solid Ti(C17H29)(C7H7) (C17H29 has SMILES CC(C)(C)c1cc(C(C)(C)C)[c-](C(C)(C)C)c1, C7H7 has SMILES C1=CC=C[CH-]C=C1), molecular solid, P21/c, 4 f.u. per primitive cell, assumed isostructural with the zirconium analogue
functional: rev-vdW-DF2
d_avg(Ti–C): 2.283 Å
shortest intermolecular hydrogen–hydrogen contact distance: 1.99 Å
shortest intermolecular carbon–carbon contact distance: 3.32 Å
intermolecular d_min(C···H): 2.82 Å